1. Si3N4/Si(111) stack, N atom (bonded to 3 Si at 1.71 to 1.76 Å; 3.9 Å from the defect's centre; 4.3 Å into the amorphous Si3N4 from the interface) at an N vacancy (charge +1; 3.6 Å into the amorphous Si3N4 from the interface) in a stack: r2SCAN ΔSCF on HSE06 geometries (remark: atoms' shifts narrowly missed their lab check; one small model of the interface; atoms move off their sites) N 1s BE shift vs. the same atom without the defect 0.87 eV
2. pristine AlN(10-10), N atom (in C6H16NSi; bonded to 2 C and Si, and to Al of the surface) of reacted SiH3(NiPr2) (split into C6H16NSi (on Al and N) and H (on Al)), surface coverage 1.08 nm⁻²: r2SCAN ΔSCF on r2SCAN+rVV10 geometries (remark: not checked against measurements; other products may be lower) shift in N 1s binding energy from that of N bonded to 2 C and Si in SiH3(NiPr2) vapor 0.97 eV, initial-state part of the N 1s binding-energy shift relative to N bonded to 2 C and Si in gas-phase SiH3(NiPr2) 2.47 eV, relaxation part of the N 1s core-level binding-energy shift relative to N with 2 C and Si neighbors in isolated gas-phase SiH3(NiPr2) -1.50 eV
3. nitrided SiO2 on Si0.75Ge0.25(110) strained to Si, N atom (bonded to 3 Si at 1.72 to 1.75 Å; 0.0 Å from the defect's centre; 0.2 Å into the Si0.75Ge0.25 from the interface) at an N dangling bond (backed by two Si) (charge 0; spin moment 1 μB; 0.2 Å into the Si0.75Ge0.25 from the interface) in a stack: PBEsol ΔSCF on HSE06 geometries (remark: atoms' shifts narrowly missed their lab check; one small model of the interface; the mean of any spin-split line; the defect has rebonded away from its first site) N 1s BE shift vs. the same atom without the defect 0.08 eV
4. amorphous HfO2 with 6.7 OH per nm², N atom (in C4H13HfN2O; bonded to 2 C and Hf) of the adsorbed product of the step O-Hf(NMe2)3* + H2O → O-Hf(NMe2)2(OH)* + HNMe2 (earlier: Hf(NMe2)4 binds at O-H and loses NMe2 as HNMe2), coverage 0.84 per nm²: HSE06 ΔSCF on r2SCAN+rVV10 geometries (remark: not checked against measurements; one small patch, and a learned potential made the glass; the product may have lower forms) core-level shift (CLS) of N 1s referenced to the N atom with 2 C and one Hf as nearest neighbors in an isolated Hf(NMe2)4 molecule -0.55 eV
5. SiO2/Si3N4, N atom (bonded to 1 H at 1.01 Å and 2 Si at 1.71 to 1.75 Å; 5.1 Å from the defect's centre; 2.9 Å into the amorphous Si3N4 from the other interface) at an N vacancy (charge 0; spin moment 1 μB; 5.8 Å into the amorphous Si3N4 from the interface) in a stack: PBEsol ΔSCF on HSE06 geometries (remark: atoms' shifts narrowly missed their lab check; one small model of the interface; the mean of any spin-split line; atoms move off their sites; a lower structure may be missing) N 1s BE shift (reference: mean peak position inside the amorphous Si3N4, defect absent) 0.42 eV
6. W(110) surface with a 1/2 ML (2×1) oxygen overlayer in threefold sites, N atom (in H3N2; bonded to 2 H and N, and to W of the surface) of the adsorbed product of the step N2H4 → NHNH2* + H* (N2H4 dissociates at a bond to H), surface coverage 0.88 nm⁻²: RPBE ΔSCF on r2SCAN+rVV10 geometries (remark: not checked against measurements; the product may have lower forms) vacuum-referenced N 1s binding-energy shift (work function of the adsorbate-free surface added) vs. gas-phase N2H4 (N bonded to 2 H and N) -0.25 eV
7. amorphous InGaZnO4 with 6.9 OH per nm², N atom (in C4H13N2OTi; bonded to 2 C and Ti, and to Ga of the surface) of the adsorbed product of the step O-Ti(NMe2)3* + H2O → O-Ti(NMe2)2(OH)* + HNMe2 (earlier: Ti(NMe2)4 binds at O-H and loses NMe2 as HNMe2), coverage 0.86 per nm²: PBEsol ΔSCF on r2SCAN+rVV10 geometries (remark: not checked against measurements; one small patch, and a learned potential made the glass; the surface is metastable, as it has a lower form; the product may have lower forms) ΔE_B(N 1s) relative to N bound to 2 C and Ti in TDMAT vapor 0.36 eV
8. Al2O3 layer on the (0001) surface of Al0.25Ga0.75N, N atom (bonded to 1 Al at 1.89 Å and 3 Ga at 1.95 to 1.97 Å; 3.9 Å from the defect's centre; 6.1 Å into the Al0.25Ga0.75N from the interface at the N face (000-1) of Al0.25Ga0.75N) at interstitial H (charge -1; 4.8 Å into the Al0.25Ga0.75N from the interface at the N face (000-1) of Al0.25Ga0.75N) in a stack: PBEsol ΔSCF on HSE06 geometries (remark: atoms' shifts narrowly missed their lab check; one small model of the interface; the glass has partly ordered) N 1s BE shift vs. the same atom without the defect -0.29 eV, initial-state term of ΔE_B(N 1s) relative to the same atom in the defect-free model -0.28 eV, contribution of final-state screening to the nitrogen 1s XPS shift compared with the same atom without the defect -0.01 eV
9. rhombohedral lanthanum aluminate (R-3c, #167), O vacancy defect complexed with N replacing O, charge -1, atom: N with 2 Al at 1.89 to 1.91 Å and 4 La at 2.51 to 2.71 Å, part of the defect: r2SCAN ΔSCF (remark: such values missed their lab check) N 1s core-level shift with respect to N_O in the -1 charge state 0.10 eV, initial-state contribution to the N 1s core-level shift relative to substitutional N on the O site in charge state -1 0.19 eV, final-state component of the N 1s CLS (vs. N_O with q = -1) -0.09 eV
10. alpha-SnO (P4/nmm), F on O's site next to N on O's site, charge 0, atom: N with 4 Sn at 2.16 to 2.20 Å, 1 F at 2.75 Å and 3 O at 2.78 Å, part of the defect: HSE06 ΔSCF on r2SCAN geometries (remark: such values missed their lab check) N 1s core-level shift with respect to N_O in the -1 charge state 0.30 eV
11. bare TiN(100), N atom (in C10H24N3W; bonded to C and W, and to Ti of the surface) of the adsorbed product of the step W(NtBu)2(NMe2)2 → W(NtBu)2(NMe2)* + NMe2*, coverage 0.86 per nm²: r2SCAN ΔSCF on r2SCAN+rVV10 geometries (remark: not checked against measurements; the product may have lower forms) core-level N 1s binding-energy shift (relative to N bonded to C and W in gaseous W(NtBu)2(NMe2)2, after adding the adsorbate-free surface's work function) -1.88 eV, initial-state part of the N 1s shift (relative to N bonded to C and W in gaseous W(NtBu)2(NMe2)2, after adding the adsorbate-free surface's work function) 0.24 eV, final-state (screening) part of the N 1s shift (relative to N bonded to C and W in gaseous W(NtBu)2(NMe2)2, after adding the adsorbate-free surface's work function) -2.12 eV
12. bare diamond(100), with symmetric dimers (2×1), N atom (bonded to 2 C) of intact adsorbed pyridine, surface coverage 0.99 nm⁻²: HSE06 ΔSCF on r2SCAN+rVV10 geometries (remark: not checked against measurements; less sure, as electrons probably drifted into a level that the hole pulls down) N 1s binding energy shift referenced to N bonded to 2 C in gaseous C5H5N -0.75 eV
13. SiO2 layer on the (1-100) surface of GaN, N atom (bonded to 4 Ga at 1.95 to 1.97 Å; 3.2 Å from the defect's centre; 3.5 Å into the GaN from the interface) at an N vacancy (charge 0; spin moment 1 μB; 4.4 Å into the GaN from the interface) in a stack: PBEsol ΔSCF on HSE06 geometries (remark: atoms' shifts narrowly missed their lab check; one small model of the interface; the mean of any spin-split line) N 1s core-level shift relative to the mean binding energy inside defect-free GaN -0.09 eV
14. polar-oriented GaN with Si3N4 overlayers, N atom (bonded to 3 Ga at 1.87 to 1.88 Å; 3.6 Å from the defect's centre; 0.8 Å into the GaN from the interface at the N face (000-1) of GaN) at a Si dangling bond (backed by three N) (charge 0; spin moment 1 μB; 1.0 Å into the amorphous Si3N4 from the interface at the N face (000-1) of GaN) in a stack: r2SCAN ΔSCF on HSE06 geometries (remark: atoms' shifts narrowly missed their lab check; one small model of the interface; the mean of any spin-split line) N 1s BE shift vs. the same atom without the defect 0.00 eV
15. pristine Si0.5Ge0.5(100) with buckled dimers in a p(2×2) arrangement, N atom (bonded to 3 H, and to Si of the surface) of intact adsorbed NH3, surface coverage 0.82 nm⁻²: PBEsol ΔSCF on r2SCAN+rVV10 geometries (remark: not checked against measurements; one random arrangement of the alloy) N 1s XPS peak shift in binding energy, referenced to N with 3 bonded H neighbours in NH3 vapour 1.00 eV
16. β-Si3N4(0001) with 6.0 NH2 and 6.0 NH per nm², N atom (in a molecule with no bond to the surface; bonded to 2 C and Hf; accepting an H bond from N; one of 4 alike) of intact adsorbed Hf(NMe2)4, coverage 0.67 per nm²: PBEsol ΔSCF on r2SCAN+rVV10 geometries (remark: not checked against measurements) core-level shift (CLS) of N 1s referenced to the N atom with 2 C and one Hf as nearest neighbors in an isolated Hf(NMe2)4 molecule -0.72 eV
17. bare Si(100), with buckled dimers (p(2×2)), N atom (in C8H21N2Si; bonded to H, C and Si) of reacted SiH2(NHtBu)2 (split into C8H21N2Si (on Si) and H (on Si)), coverage 0.42 per nm²: r2SCAN ΔSCF on r2SCAN+rVV10 geometries (remark: not checked against measurements; other products may be lower) core-level N 1s binding-energy shift (relative to N bonded to H, C and Si in gaseous SiH2(NHtBu)2) 0.30 eV, initial-state part of the N 1s shift (relative to N bonded to H, C and Si in gaseous SiH2(NHtBu)2) 1.79 eV, final-state (screening) part of the N 1s shift (relative to N bonded to H, C and Si in gaseous SiH2(NHtBu)2) -1.49 eV
18. (-111)-oriented monoclinic ZrO2 after surface hydroxylation (4.5 × 10¹⁴ OH/cm² in bridging sites), N atom (bonded to 2 C and Zr) of intact adsorbed ZrCp(NMe2)3, surface coverage 0.75 nm⁻²: PBEsol ΔSCF on r2SCAN+rVV10 geometries (remark: not checked against measurements; partly dissociated, with a bond stretched by over 18%; a bond of the surface opens) N 1s core-level shift (CLS) vs. gas-phase CpZr(NMe2)3 N bonded to 2 C and Zr, mean of 3 alike atoms -0.87 eV
19. bare Ge(100) in the p(2×2) buckled-dimer reconstruction, N atom (bonded to 3 C, and to Ge of the surface) of intact adsorbed NMe3, surface coverage 0.78 nm⁻²: PBEsol ΔSCF on r2SCAN+rVV10 geometries (remark: not checked against measurements) core-level N 1s binding-energy shift (relative to N bonded to 3 C in gaseous NMe3) 0.76 eV
20. zinc-blende indium phosphide, P vacancy defect complexed with N replacing P, charge -1, atom: N with 4 In at 2.22 to 2.28 Å, part of the defect: PBEsol ΔSCF on r2SCAN geometries (remark: such values missed their lab check; one k-point can split like atoms by about 0.3 eV) N 1s core-level shift with respect to N_P in the 0 charge state -0.48 eV
21. commensurately strained Al0.25Ga0.75N on (0001) GaN, N atom (bonded to 1 H at 1.00 Å and 3 Ga at 1.96 Å; bonded to the added H; 1.4 Å into the GaN from the interface at the Ga face (0001) of GaN) at interstitial H (charge +1; 2.4 Å into the GaN from the interface at the Ga face (0001) of GaN) in a stack: HSE06 ΔSCF (remark: atoms' shifts narrowly missed their lab check; one small model of the interface; the alloy is an ordered stand-in) N 1s core-level shift relative to the mean binding energy inside defect-free GaN 1.32 eV
22. c-boron nitride, C replacing B complexed with C replacing B, charge 0, atom: N with 2 C at 1.47 Å and 2 B at 1.59 Å, 1.5 Å from the defect: r2SCAN ΔSCF (remark: such values missed their lab check) N 1s XPS chemical shift relative to the defect-free host 1.73 eV, initial-state N 1s binding-energy shift with respect to the pristine crystal 2.15 eV, ΔE_B(N 1s) due to final-state effects (vs. the pristine host) -0.42 eV
23. bare Rh(111) slab, N atom (bonded to 2 C and Al, and to Rh of the surface; one of 3 alike) of intact adsorbed Al(NMe2)3, surface coverage 1.01 nm⁻²: RPBE ΔSCF on r2SCAN+rVV10 geometries (remark: not checked against measurements) core-level N 1s binding-energy shift (relative to N bonded to 2 C and Al in gaseous Al(NMe2)3, after adding the adsorbate-free surface's work function) 0.21 eV
24. bare Ru(0001), N atom (bonded to C and Mo, and to 2 Ru of the surface) of intact adsorbed Mo(NtBu)2(NMe2)2, coverage 0.63 per nm²: r2SCAN ΔSCF on r2SCAN+rVV10 geometries (remark: not checked against measurements; partly dissociated, with a bond stretched by over 18%) core-level N 1s binding-energy shift (relative to N bonded to C and Mo in gaseous Mo(NtBu)2(NMe2)2, after adding the adsorbate-free surface's work function) 0.02 eV, initial-state part of the N 1s shift (relative to N bonded to C and Mo in gaseous Mo(NtBu)2(NMe2)2, after adding the adsorbate-free surface's work function) 2.33 eV, final-state (screening) part of the N 1s shift (relative to N bonded to C and Mo in gaseous Mo(NtBu)2(NMe2)2, after adding the adsorbate-free surface's work function) -2.31 eV
25. bare Co(0001) slab, N atom (bonded to N and O, and to Co of the surface) of intact adsorbed N2O, surface coverage 1.19 nm⁻²: RPBE ΔSCF on r2SCAN+rVV10 geometries (remark: not checked against measurements; at best metastable, as a reacted form is lower) core-level N 1s binding-energy shift (relative to N bonded to N and O in gaseous N2O, after adding the adsorbate-free surface's work function) -8.18 eV